First-principles data

We ran r²SCAN shifted to the HSE06 gap on LiMoNp2O8 (#65) and found that its theoretical E_onset − Eg is 0.00 eV, its E_onset (direct absorption, α = 10/μm) is 1.28 eV, its α_dir(589 nm) is 8.1 per μm and its theoretical maximum power conversion efficiency of a 0.5 μm thick solar cell from direct absorption is 32.4 %.
When C11H9NO2 (#2) is calculated with r²SCAN+rVV10 shifted to the HSE06 gap, the theoretical E_onset − Eg is 0.12 eV, the E_onset (direct absorption, α = 10/μm) is 2.62 eV, the α_dir(589 nm) is 0.00 per μm and the theoretical maximum power conversion efficiency of a 0.5 μm thick solar cell from direct absorption is 9.7 %.